Within r2SCAN, Sr4BrCl7 (P-43m) is found to have a formation energy per atom of -2.8 eV/atom.